r²SCAN+rVV10 predicts that MnScSn₂Te₅ (Cmc2₁) has a magnitude of m_s(Mn) with SOC of 4.13 μ_B and a total spin moment M_spin with spin–orbit coupling (SOC) of 4.40 μB per formula unit.